Computed values

DFT (PBEsol) gives HgSrRa (I4mm) an ω_log of 5.7 meV, an intrinsic London penetration depth of 64 nm, a ξ_clean of 4503 nm and a λ⟨ω²⟩ of 18 meV².

DFT (PBEsol) gives Re2BeSi (P4mm) an ω_log of 22.6 meV and a λ⟨ω²⟩ of 158 meV².